First-principles data

[r2SCAN ΔSCF on r2SCAN+rVV10 geometries] amorphous SiO2 after drying, with 1.4 free OH/nm² and exposed, strained Si centers, O atom (bonded to H and P; accepting an H bond from O, donating an H bond to O; one of 2 alike) of intact adsorbed BuPO3H2, areal coverage of 0.69 per square nanometer (remark: not checked against measurements; one small patch, and a learned potential made the glass; the surface is metastable, as it has a lower form; at best metastable, as a reacted form is lower): core-level O 1s binding-energy shift (relative to O bonded to H and P in gaseous BuPO3H2) = -0.01 eV, initial-state part of the O 1s shift (relative to O bonded to H and P in gaseous BuPO3H2) = 1.23 eV, final-state (screening) part of the O 1s shift (relative to O bonded to H and P in gaseous BuPO3H2) = -1.24 eV
[HSE06 ΔSCF on r2SCAN geometries] amorphous In-Ga-Zn oxide (In:Ga:Zn = 1:1:2), O atom (of a hydroxyl; neighbours In at 2.08 Å (which has 5 O), In at 2.28 Å (4 O), Zn at 2.29 Å (5 O); H at 0.986 Å; 0.99 Å from the defect) at interstitial H (charge -1; as a hydroxyl; nearest metals Zn at 2.3 Å, In at 2.5 Å, In at 2.8 Å, Zn at 2.8 Å and Ga at 3.1 Å) (remark: a learned potential made the glass; it may ionize in a larger cell; metals trap two of the electrons, and in HSE06 such forms are almost never as stable as charge +1; includes a lasting rearrangement of the glass; without the cell's charged background, about 0.2 eV higher per unit of positive charge): O 1s XPS binding energy shift vs. the mean over O atoms in the defect-free film = 1.09 eV
[r2SCAN ΔSCF] reduced-density amorphous InGaZnO4 (ρ = 5.24 g cm⁻³), O atom (neighbours Ga at 1.84 Å (which has 4 O), Zn at 1.88 Å (3 O), In at 2.15 Å (5 O); 2.98 Å from the defect) at an O vacancy (charge +2; the missing O was bonded to 1 In, 1 Ga and 1 Zn; nearest metals In at 2.2 Å, Zn at 2.2 Å, Ga at 2.8 Å, Zn at 3.1 Å and In at 3.5 Å) (remark: not checked against measurements; a learned potential made the glass; includes a lasting rearrangement of the glass; without the cell's charged background, about 0.2 eV higher per unit of positive charge): O 1s XPS binding energy shift vs. the mean over O atoms in the defect-free film = 0.46 eV
[RPBE ΔSCF on r2SCAN+rVV10 geometries] bare RuAl(110), O atom (in CHO2; bonded to C, and to Al and Ru of the surface) of reacted HCOOH (split into CHO2 (on Al and Ru) and H (on Ru)), coverage 1.00 per nm² (remark: not checked against measurements; other products may be lower): O 1s BE shift (after adding the work function of the surface without adsorbates, reference: O attached to C in HCOOH vapor) = -2.91 eV
[r2SCAN ΔSCF on HSE06 geometries] simulation model 2 of a non-crystalline SiO2 layer over non-crystalline InGaZnO4, O atom (bonded to 1 H at 0.97 Å, 2 Ga at 1.87 to 2.27 Å and 1 Zn at 2.17 Å; bonded to the added H; 5.0 Å into the amorphous InGaZnO4 from the interface) at interstitial H (charge +1; 5.0 Å into the amorphous InGaZnO4 from the interface) in a stack (remark: atoms' shifts narrowly missed their lab check; one small model of the interface; includes a wider rearrangement of the stack): O 1s core-electron binding energy shift (ΔCEBE), zeroed at the interior average of the amorphous InGaZnO4 film without the defect = 1.73 eV
[HSE06 ΔSCF on r2SCAN geometries] amorphous In-Ga oxide (In:Ga = 1:1), O atom (of a hydroxyl; neighbours Ga at 1.98 Å (which has 5 O), Ga at 2.04 Å (5 O), In at 2.44 Å (5 O); H at 1.001 Å; 1.0 Å from the defect) at interstitial H (charge -1; as a hydroxyl; nearest metals Ga at 2.4 Å, Ga at 2.5 Å, Ga at 2.5 Å, Ga at 2.8 Å and In at 2.9 Å) (remark: a learned potential made the glass; it may ionize in a larger cell; metals trap two of the electrons, and in HSE06 such forms are almost never as stable as charge +1; includes a lasting rearrangement of the glass; without the cell's charged background, about 0.2 eV higher per unit of positive charge): O 1s XPS binding energy shift vs. the mean over O atoms in the defect-free film = 0.77 eV
[r2SCAN ΔSCF on HSE06 geometries] SiO2/Si3N4 (model 2), O atom (bonded to 2 Si at 1.61 Å with an angle of 152°; 5.7 Å into the amorphous SiO2 from the interface) in a stack (remark: atoms' shifts narrowly missed their lab check; one small model of the interface): O 1s binding energy shift relative to the average inside the amorphous SiO2 = -0.12 eV
[r2SCAN ΔSCF] amorphous HfO2 between TiN(001) electrodes with 5.2 more O per nm², O atom (bonded to 2 Ti at 1.85 to 2.08 Å and 1 Hf at 2.06 Å; 2.4 Å from the defect's centre; 1.5 Å outside the electrode's outer plane) at interstitial F (2.5 Å into the amorphous HfO2 from the electrode's outer plane) in a stack (remark: atoms' shifts narrowly missed their lab check; one small model of the interface; the stack has a lower, rebuilt form; includes a wider rearrangement of the stack; atoms move off their sites; the shift's zero is unsure by a few tenths of an eV): ΔBE(O 1s) vs. the defect-free a-HfO2 average at 3–5.5 Å from the metal = -0.73 eV
[r2SCAN ΔSCF on r2SCAN+rVV10 geometries] bare (111)-oriented copper surface, O atom (bonded to C and Hf, and to Cu of the surface; one of 2 alike) of intact adsorbed Hf(OMe)4, areal coverage of 1.14 per square nanometer (remark: not checked against measurements): core-level O 1s binding-energy shift (relative to O bonded to C and Hf in gaseous Hf(OMe)4, after adding the adsorbate-free surface's work function) = -0.96 eV, initial-state part of the O 1s shift (relative to O bonded to C and Hf in gaseous Hf(OMe)4, after adding the adsorbate-free surface's work function) = 1.52 eV, final-state (screening) part of the O 1s shift (relative to O bonded to C and Hf in gaseous Hf(OMe)4, after adding the adsorbate-free surface's work function) = -2.48 eV
[HSE06 ΔSCF on r2SCAN+rVV10 geometries] hydroxylated α-Al2O3 (0001) facet with bridge-bonded OH at a surface concentration of 15.3/nm², O atom (bonded to H and C) of intact adsorbed CF3COOH, areal coverage of 0.73 per square nanometer (remark: not checked against measurements; partly dissociated, with a bond stretched by over 18%): O 1s binding energy shift relative to O bonded to H and C in gas-phase CF3COOH = -4.28 eV
[PBEsol ΔSCF on r2SCAN geometries] amorphous Al2O3 between TiN(001) electrodes with 5.2 more O per nm², O atom (bonded to 4 Al at 1.79 to 2.16 Å; 3.9 Å into the amorphous Al2O3 from the electrode's outer plane) in a stack (remark: atoms' shifts narrowly missed their lab check; one small model of the interface; the stack has a lower, rebuilt form; the shift's zero is unsure by a few tenths of an eV): O 1s core-level shift with respect to the mean binding energy in a-Al2O3 3–5.5 Å from the metal = 0.98 eV, O 1s core-level shift in the initial-state approximation with respect to the mean line in the amorphous Al2O3 between 3 and 5.5 Å from the metal = 1.09 eV, core-hole screening contribution to the O 1s shift with respect to the average line in the amorphous Al2O3 between 3 and 5.5 Å from the metal = -0.11 eV
[LAK ΔSCF on r2SCAN geometries] amorphous In-Ga-Zn-O (In:Ga:Zn = 4:2:3), O atom (neighbours Zn at 1.94 Å (which has 4 O), In at 2.05 Å (5 O), In at 2.16 Å (5 O)), non-defective cell, melt-quench realization 1 (remark: not checked against measurements; a learned potential made the glass): O 1s XPS binding energy shift vs. the mean over O atoms in the defect-free film = 0.00 eV
[PBEsol ΔSCF on HSE06 geometries] amorphous In3GaZn2O8 capped with amorphous Al2O3, O atom (bonded to 1 Zn at 1.98 Å and 3 In at 2.08 to 2.16 Å; 6.6 Å into the amorphous In3GaZn2O8 from the interface) in a stack (remark: atoms' shifts narrowly missed their lab check; one small model of the interface): O 1s binding energy shift relative to the average inside the amorphous In3GaZn2O8 = 0.03 eV, initial-state (IS) term of the O 1s core-level shift (CLS) with the mean line inside the amorphous In3GaZn2O8 taken as zero = 0.00 eV, core-hole screening contribution to the O 1s shift with respect to the average line in the interior of the amorphous In3GaZn2O8 = 0.03 eV
[r2SCAN ΔSCF] beta-Si3N4 (P63/m), O on N's site next to Si on N's site, charge 0, on the N site with 3 Si at 1.73 to 1.74 Å, atom: O with 3 Si at 1.70 to 1.92 Å, part of the defect (remark: such values missed their lab check): O 1s core-level binding energy shift relative to substitutional O on the N site in charge state +1 = -1.10 eV, O 1s initial-state CLS vs. O_N (q = +1) = -0.90 eV, O 1s XPS shift due to final-state effects (referenced to oxygen substituting for nitrogen in the +1 charge state) = -0.20 eV
[r2SCAN ΔSCF] amorphous In-Ga-Zn-O (In:Ga:Zn = 4:1:1), random atom, pristine structure (remark: not checked against measurements; a learned potential made the glass): avg. ΔBE(O 1s) (32 sites, vs. mean O BE of the defect-free film) = 0.02 eV, O 1s BE shift vs. the defect-free film's O mean (lowest of 32 sites) = -0.48 eV, O 1s chemical shift with respect to the average O 1s binding energy in the defect-free film, highest of 32 sites = 0.86 eV, 1σ spread of the O 1s core-level binding-energy shift over 32 sites = 0.33 eV, site-averaged oxygen 1s core-electron binding energy shift (ΔCEBE) for the 7 sites bonded to 2 indium and 1 gallium atoms, relative to the oxygen mean in the defect-free film = 0.00 eV, mean O 1s binding energy of the 3 sites bound to 2 In, 1 Ga and 1 Zn minus that of all O atoms in the defect-free film = 0.34 eV
[HSE06 ΔSCF] amorphous SiO2 capped with amorphous Al2O3, O atom (bonded to 3 Al at 1.75 to 1.88 Å; 4.2 Å from the defect's centre; 5.3 Å into the amorphous Al2O3 from the interface) at interstitial H (charge +1; 5.1 Å into the amorphous Al2O3 from the interface) in a stack (remark: atoms' shifts narrowly missed their lab check; one small model of the interface; includes a wider rearrangement of the stack): O 1s CLS vs. the same atom with the defect absent = 0.41 eV
[PBEsol ΔSCF on HSE06 geometries] (001)Si/Al2O3 structure, O atom (bonded to 4 Al at 1.79 to 2.14 Å; 3.9 Å into the amorphous Al2O3 from the interface) in a stack (remark: atoms' shifts narrowly missed their lab check; one small model of the interface): O 1s binding energy shift relative to the average inside the amorphous Al2O3 = -0.28 eV, initial-state (IS) term of the O 1s core-level shift (CLS) with the mean line inside the amorphous Al2O3 taken as zero = -0.15 eV, core-hole screening contribution to the O 1s shift with respect to the average line in the interior of the amorphous Al2O3 = -0.13 eV
[PBEsol ΔSCF on HSE06 geometries] (001)Si/HfSiO4 structure, O atom (bonded to 2 Si at 1.63 to 1.64 Å with an angle of 145°; 4.1 Å from the defect's centre; 0.1 Å into the Si from the interface) at a Si dangling bond (backed by three Si) (charge +1; 1.0 Å into the Si from the interface) in a stack (remark: atoms' shifts narrowly missed their lab check; one small model of the interface; a final state kept from drawing electrons into an empty level): O 1s CLS vs. the same atom with the defect absent = 0.33 eV, initial-state O 1s binding energy shift relative to the same atom in the defect-free structure = 0.36 eV, screening part of the defect-induced O 1s core-level shift (same atom, with vs. without the defect) = -0.03 eV
[r2SCAN ΔSCF] monoclinic ZrO2, H(i)–Al(Zr) center, charge -2, atom: O with 1 Al at 1.87 Å and 3 Zr at 2.19 to 2.31 Å, 1.9 Å from the defect (remark: such values missed their lab check): ΔEB(O 1s) relative to the same site in the perfect lattice = -0.74 eV, O 1s core-level binding energy shift relative to the average over O sites in the perfect crystal = -0.51 eV, O 1s initial-state CLS vs. the equivalent site in defect-free bulk = -0.79 eV, final-state relaxation contribution to the O 1s BE shift from the perfect-lattice value at the same site = 0.05 eV
[LAK ΔSCF on r2SCAN geometries] amorphous Al2O3 capacitor with Mo(110) electrodes and 6.2 excess O atoms per nm², O atom (bonded to 4 Al at 1.79 to 2.13 Å; 3.4 Å into the amorphous Al2O3 from the electrode's outer plane) in a stack (remark: atoms' shifts narrowly missed their lab check; one small model of the interface; the stack has a lower, rebuilt form; the shift's zero is unsure by a few tenths of an eV): O 1s core-level shift with respect to the mean binding energy in a-Al2O3 3–5.5 Å from the metal = 0.30 eV
[HSE06 ΔSCF on r2SCAN geometries] amorphous In-Zn-O with In:Zn = 5:1, O atom (of a hydroxyl; neighbours In at 2.26 Å (which has 6 O), In at 2.32 Å (5 O), In at 2.41 Å (6 O); H at 0.990 Å; 0.99 Å from the defect) at interstitial H (charge +1; as a hydroxyl; nearest metals In at 2.6 Å, In at 2.7 Å, In at 2.9 Å, In at 3.0 Å and In at 3.2 Å) (remark: a learned potential made the glass; without the cell's charged background, about 0.2 eV higher per unit of positive charge): O 1s XPS binding energy shift vs. the mean over O atoms in the defect-free film = 1.58 eV
[r2SCAN ΔSCF] amorphous In-Ga-Zn-O (In:Ga:Zn = 3:1:2), O atom (of a hydroxyl; neighbours Zn at 2.07 Å (which has 4 O), In at 2.12 Å (5 O); H at 0.981 Å; 0.98 Å from the defect) at interstitial H (charge +1; as a hydroxyl; nearest metals Zn at 2.4 Å, In at 2.7 Å, In at 2.7 Å, In at 2.7 Å and Ga at 3.4 Å) (remark: a learned potential made the glass; without the cell's charged background, about 0.2 eV higher per unit of positive charge): O 1s XPS binding energy shift vs. the mean over O atoms in the defect-free film = 1.28 eV
[r2SCAN ΔSCF] amorphous In2O3, O atom (neighbours In at 2.02 Å (which has 5 O), In at 2.15 Å (6 O), In at 2.17 Å (5 O)), defect-free, quenched sample 2 (remark: not checked against measurements; a learned potential made the glass): O 1s XPS binding energy shift vs. the mean over O atoms in the defect-free film = -0.11 eV
[HSE06 ΔSCF on r2SCAN+rVV10 geometries] hydroxylated m-HfO2(-111) with terminal and bridging OH coverages of 2.3 and 2.3 nm⁻², O atom (in C5MoO5; bonded to C, and to Hf of the surface; one of 2 alike) of the adsorbed product of the step Mo(CO)6 → Mo(CO)5* + CO, areal coverage of 0.76 per square nanometer (remark: not checked against measurements; the product may have lower forms): core-level O 1s binding-energy shift (relative to O bonded to C in gaseous hexacarbonylmolybdenum) = -1.35 eV
[HSE06 ΔSCF on r2SCAN geometries] β-Ga2O3, V(O) center, charge 0, on the O site with 3 Ga at 1.84 to 1.94 Å, atom: O with 3 Ga at 1.84 to 1.96 Å, 2.8 Å from the defect (remark: such values missed their lab check): ΔEB(O 1s) relative to the same site in the perfect lattice = 0.18 eV, O 1s core-level binding energy shift relative to the average over O sites in the perfect crystal = -0.05 eV
[r2SCAN ΔSCF] amorphous In-Ga-Zn-O (In:Ga:Zn = 5:1:3), O atom (neighbours Ga at 1.86 Å (which has 4 O), In at 2.10 Å (5 O), In at 2.27 Å (6 O); 2.73 Å from the defect) at an O vacancy (charge +2; the missing O was bonded to 1 In, 1 Ga and 2 Zn; nearest metals Zn at 2.0 Å, Zn at 2.3 Å, In at 2.6 Å, Ga at 2.9 Å and Ga at 3.2 Å) (remark: not checked against measurements; a learned potential made the glass; includes a lasting rearrangement of the glass; without the cell's charged background, about 0.2 eV higher per unit of positive charge): O 1s XPS binding energy shift vs. the mean over O atoms in the defect-free film = -0.16 eV
[r2SCAN ΔSCF on HSE06+D3(BJ) geometries] amorphous Al2O3 layer on the SnO(001) substrate, O atom (bonded to 3 Al at 1.75 to 1.86 Å; 0.8 Å into the amorphous Al2O3 from the interface) in a stack (remark: atoms' shifts narrowly missed their lab check; one small model of the interface; includes this model's interface dipole): O 1s binding energy shift relative to the average inside the SnO layer = 1.37 eV
[HSE06 ΔSCF] amorphous InGaZnO4 capped with amorphous HfO2, O atom (bonded to 3 Hf at 2.05 to 2.19 Å; 5.4 Å from the defect's centre; 4.1 Å into the amorphous HfO2 from the interface) at an O vacancy with added 2 F (charge 0; 0.8 Å into the amorphous HfO2 from the interface) in a stack (remark: atoms' shifts narrowly missed their lab check; one small model of the interface; includes a wider rearrangement of the stack; atoms move off their sites): O 1s CLS vs. the same atom with the defect absent = -0.20 eV
[HSE06 ΔSCF on r2SCAN geometries] amorphous Ga-Zn-O with Ga:Zn = 1:5, O atom (neighbours Zn at 1.91 Å (which has 3 O), Zn at 1.94 Å (3 O), Zn at 1.95 Å (5 O), Zn at 1.95 Å (4 O); 2.49 Å from the defect) at an O vacancy holding one H (charge -1; as H on metal; the missing O was bonded to 4 Zn; nearest metals Zn at 1.4 Å, Zn at 1.6 Å, Zn at 1.8 Å, Zn at 2.2 Å and Zn at 3.6 Å) (remark: not checked against measurements; a learned potential made the glass; metals trap two of the electrons, and in HSE06 such forms are almost never as stable as charge +1; without the cell's charged background, about 0.2 eV higher per unit of positive charge): O 1s XPS binding energy shift vs. the mean over O atoms in the defect-free film = -0.33 eV
[r2SCAN ΔSCF] amorphous In-Zn-O with In:Zn = 1:3, hydroxyl's O at interstitial H (charge -1; with two electrons trapped on metals) (remark: a learned potential made the glass; without the cell's charged background, about 0.2 eV higher per unit of positive charge; most sites may ionize in a larger cell; some sites include a lasting rearrangement of the glass; most sites are probably less stable than at charge +1): avg. ΔBE(O 1s) (16 sites, vs. mean O BE of the defect-free film) = 0.98 eV, O 1s BE shift vs. the defect-free film's O mean (lowest of 16 sites) = 0.16 eV, O 1s chemical shift with respect to the average O 1s binding energy in the defect-free film, highest of 16 sites = 1.75 eV, site-averaged oxygen 1s core-electron binding energy shift (ΔCEBE) for the 8 sites bonded to 1 indium and 2 zinc atoms, relative to the oxygen mean in the defect-free film = 1.12 eV, mean O 1s binding energy of the 3 sites bound to 3 Zn minus that of all O atoms in the defect-free film = 0.63 eV
[HSE06 ΔSCF] HfO2 on indium-terminated (001) InP, O atom (bonded to 4 Hf at 2.17 to 2.28 Å; 1.7 Å into the amorphous HfO2 from the interface) in a stack (remark: atoms' shifts narrowly missed their lab check; one small model of the interface): O 1s binding energy shift relative to the average inside the amorphous HfO2 = -0.04 eV
[r2SCAN ΔSCF] amorphous In-Ga-Zn oxide (In:Ga:Zn = 3:1:1), O atom (of a hydroxyl; neighbours Ga at 2.03 Å (which has 6 O), In at 2.18 Å (4 O), In at 2.22 Å (6 O); H at 0.971 Å; 0.97 Å from the defect) at interstitial H (charge -1; as a hydroxyl; nearest metals Ga at 2.3 Å, In at 2.5 Å, In at 2.5 Å, In at 2.8 Å and Ga at 2.9 Å) (remark: a learned potential made the glass; it may ionize in a larger cell; metals trap two of the electrons, and in HSE06 such forms are almost never as stable as charge +1; includes a lasting rearrangement of the glass; without the cell's charged background, about 0.2 eV higher per unit of positive charge): O 1s XPS binding energy shift vs. the mean over O atoms in the defect-free film = 1.46 eV